Task: estimate the LC-ωPBE-D3(BJ)/SMD//B3LYP-D4 result for Si-Si bond cleavage in Si(SiH3)F2-SiH3 (a cluster model of silicon) by OH⁻ in aqueous solution (4 further explicit waters, etchant at 1 mol/L, associative path) (remark: this method missed its lab check).
Answer: Gibbs energy of the reactant complex relative to the separated reactants (25 °C) 22.5 kJ/mol, Gibbs energy of the first transition state relative to the separated reactants (Si-O forms and 2 H transfers, 25 °C) 24.2 kJ/mol, Gibbs energy of the intermediate relative to the separated reactants (adduct, 25 °C) -51.8 kJ/mol, Gibbs energy of the second transition state relative to the separated reactants (Si-Si breaks and H transfer, 25 °C) 7.1 kJ/mol and Gibbs energy of the product complex relative to the separated reactants (25 °C) -156.9 kJ/mol

Task: estimate the DFT-r2SCAN result for an Ir-for-Si substitution in ZrSi2 (Cmcm) (the lowest of the inequivalent sites).
Answer: Bader charge of Ir -1.38 e, magnetic moment of Ir 0 μB, relaxation volume 1.3 Å³, shortest Ir-Si distance 2.50 Å and shortest Ir-Zr distance 2.85 Å

Q: What does DFT-r2SCAN give for I at a vacancy trap on the Rh sublattice of RhAl (Pm-3m) (I next to 8 Al and 6 Rh, including the vacancy's formation, I taken from HI with release of H2, removed Rh referred to the pure element) (remark: not checked against measurements)?
A: The solution energy (without zero-point energy) is 8.18 eV and the solution energy (with zero-point energy) is 8.19 eV.

Task: estimate the LAK on r2SCAN geometries result for ZnO (space group P6_3mc) doped with 5.9×10²⁰ cm⁻³ of Mo replacing 1.39% of the Zn atoms (periodic array of neutral dopants, at the undoped r2SCAN lattice, site symmetry 3m, no spin-orbit coupling) (remark: not checked against measurements).
Answer: mean energy of the lowest minority-spin Mo d level in the conduction band (above the valence band edge) 3.25 eV, bottom of the lowest minority-spin Mo d level in the conduction band (above the valence band edge) 3.22 eV, top of the lowest minority-spin Mo d level in the conduction band (above the valence band edge) 3.44 eV, filling of the lowest minority-spin Mo d level in the conduction band 0.0 % and share on Mo of the lowest minority-spin Mo d level in the conduction band 68 %

Q: What does LAK on r2SCAN geometries give for an O atom (bonded to 4 In; 3.38 Å from the defect) at interstitial H (charge +1; as a hydroxyl; nearest metals In at 2.3 Å, In at 2.6 Å, In at 2.7 Å, In at 2.7 Å and Ga at 3.0 Å) in a-In-Ga-O (cation ratio In:Ga = 2:1) (remark: such values missed their lab check; a learned potential made the glass)?
A: The quadrupole coupling C_Q of ¹⁷O is 1.76 MHz.

Q: What does r2SCAN+rVV10 give for the reaction O-Sb(OEt)2* + H2O → O-Sb(OH)(OEt)* + EtOH (co-reactant's ligand exchange; following O-H* + Sb(OEt)3 → O-Sb(OEt)2* + EtOH; the grafted Sb is bonded to one O of the surface) on α-cristobalite SiO2(101) with single silanols (one OH per surface Si) at 4.9 per nm² (1.63 nm² cell)?
A: The Bader charge of the reacting Sb atom at the transition state is 1.99 e and the Bader charge of the reacting H atom at the transition state is 0.64 e.

Task: estimate the ωB97M-V//ωB97X-D3(BJ) result for the gas-phase dissociation SbH2(NHtBu)⁺ → SbH2⁺ + NHtBu (remark: not checked against measurements; the ion is at best metastable).
Answer: dissociation energy at 0 K 3.15 eV

Q: What does LAK ΔSCF on r2SCAN geometries give for a random atom in a-In-Zn-O (cation ratio In:Zn = 2:1) (defect-free) (remark: not checked against measurements; a learned potential made the glass)?
A: The core-level O 1s binding-energy shift (relative to its element's mean in the defect-free film, mean over the 10 sites where it's bonded to 3 In) is -0.12 eV, the core-level O 1s binding-energy shift (relative to its element's mean in the defect-free film, mean over the 26 sites where it's bonded to 3 In and 1 Zn) is 0.01 eV, the core-level O 1s binding-energy shift (relative to its element's mean in the defect-free film, mean over the 9 sites where it's bonded to 4 In) is 0.18 eV, the core-level O 1s binding-energy shift (relative to its element's mean in the defect-free film, mean over the 4 sites where it's bonded to 1 In and 3 Zn) is 0.07 eV, the core-level Zn 2p binding-energy shift (relative to its element's mean in the defect-free film, mean over 16 sites) is -0.05 eV and the core-level Zn 2p binding-energy shift (relative to its element's mean in the defect-free film, lowest of 16 sites) is -0.55 eV.

Q: What does r2SCAN ΔSCF on r2SCAN+rVV10 geometries give for a surface Ru atom (bonded to 9 Ru, and to P of the adsorbate; 0.1 Å above the adsorbate-free surface's top heavy atom) beside intact adsorbed PCl3 on uncovered (0001) face of ruthenium (coverage 0.99 per nm²) (remark: its lab check passed, but had no case like this; at best metastable, as a reacted form is lower)?
A: The core-level Ru 3d5/2 binding energy (from the Fermi level, calibrated to one measured line) is 279.82 eV, the core-level Ru 3d5/2 binding-energy shift (relative to the substrate's own line) is -0.17 eV, the initial-state part of the Ru 3d5/2 shift (relative to the substrate's own line) is -0.29 eV and the final-state (screening) part of the Ru 3d5/2 shift (relative to the substrate's own line) is 0.12 eV.

Task: estimate the DFT-HSE06 result for N on O's site in HfSiO4 (I41/amd) (net spin 1 μB at charge +4 and 2 μB at charge +3) (remark: it has rearranged away from the named sites; the same atoms are lower as another defect; one charge is never the lowest (negative U); the spin is unsure; such values missed their lab check).
Answer: relaxation energy (charge +3, from the geometry of charge +4) 0.52 eV

Q: What does rev-vdW-DF2 give for the reaction N2* → 2 N* on Ir(111) precovered with 7.8 NH per nm² (1.03 nm² cell) (remark: this method missed its lab check on clean surfaces' barriers; the layer rearranges into a higher form than its reference, and a lower one may exist; the layer has a lower arrangement that the search missed)?
A: The activation barrier from the adsorbed reactant is 3.51 eV.

Task: estimate the DFT-PBEsol result for HfO2 + 3.12 at.% Mg + 3.12 at.% Mo (cation basis), orthorhombic Pbca, antipolar (stress-free, one quasi-random Hf30MgMoO64 cell) (remark: not checked against measurements).
Answer: energy relative to the polar Pca21 phase -16.5 meV per formula unit